- Cd3AlGa2As3Se3 (Cm): GGA-PBEsol bulk modulus 60 GPa
- MgNi4Ag4 (I4/mmm, no. 139): EAM (force field) bulk modulus 112 GPa